Computed values

compound  theory  remark  thermochemical onset at 0 K [eV]
loss of F⁻ from ZrF₂Cl₂ on gas-phase electron attachment to leave neutral ZrFCl₂  B2GP-PLYP-D3(BJ)//ωB97X-D3(BJ)  not checked against measurements  3.20
the gas-phase dissociative electron attachment e⁻ + TiHCl → TiCl⁻ + H  PBE0-D3(BJ)//ωB97X-D3(BJ)  not checked against measurements  1.67
ion-pair production in the gas phase (e + HfOI₂ → HfI₂⁺ + O⁻ + e)  B2GP-PLYP-D3(BJ)//ωB97X-D3(BJ)  not checked against measurements  13.30
gas-phase ion-pair formation e⁻ + InMe(NiPr2) → InMe⁻ + NiPr2⁺ (rearranged) + e⁻  ωB97M-V//ωB97X-D3(BJ)  not checked against measurements  6.03
ion-pair production in the gas phase (e + VO₂Br → VOBr⁺ + O⁻ + e)  r2SCAN-D4//ωB97X-D3(BJ)  not checked against measurements  12.81
gas-phase dissociative electron attachment e⁻ + TeHPh → TePh⁻ + H  CCSD(T)//ωB97X-D3(BJ)  not checked against measurements  0.54
process e⁻ + Co(SiCl₃) → Co⁻ + SiCl₃ (DEA, gas phase)  ωB97M-V//ωB97X-D3(BJ)  not checked against measurements  1.85
the gas-phase dissociative ionization e⁻ + SnCl3(NCO) → SnCl2(NCO)⁺ + Cl + 2 e⁻  B2GP-PLYP-D3(BJ)//ωB97X-D3(BJ)  not checked against measurements  12.15
dissociative electron attachment to gas-phase SO₂H₂ yielding HSO₂⁻ + H  B2GP-PLYP-D3(BJ)//ωB97X-D3(BJ)  not checked against measurements  0.39
dissociative electron capture by gaseous GeCl₃(OCH₂CF₃) to form the GeCl₃⁻ anion and neutral OCH₂CF₃  r2SCAN-D4//ωB97X-D3(BJ)  not checked against measurements  -0.35
ion-pair production in the gas phase (e + RuOBr → RuO⁺ + Br⁻ + e)  ωB97M-V//ωB97X-D3(BJ)  not checked against measurements; a ground state's spin is unsure  8.15
the gas-phase dissociative electron attachment e⁻ + WO2H → WO2 + H⁻  PBE0-D3(BJ)//ωB97X-D3(BJ)  not checked against measurements  2.69
the gas-phase dissociative electron attachment e⁻ + BiMe → Bi⁻ + CH3  B2GP-PLYP-D3(BJ)//ωB97X-D3(BJ)  not checked against measurements  0.69
gas-phase dissociative electron attachment e⁻ + SiMe(OH)3 → Si(OH)3 + CH3⁻  B2GP-PLYP-D3(BJ)//ωB97X-D3(BJ)  not checked against measurements  4.10
dissociative electron attachment to gas-phase MoF₂Cl₃ yielding MoF₂Cl₂⁻ + Cl  PBE0-D3(BJ)//ωB97X-D3(BJ)  not checked against measurements  -0.20
the gas-phase dissociative ionization e⁻ + Ta(NEtMe)3 → Ta(NEtMe)2⁺ (rearranged) + NEtMe + 2 e⁻  r2SCAN-D4//ωB97X-D3(BJ)  not checked against measurements; a ground state's spin is unsure  8.77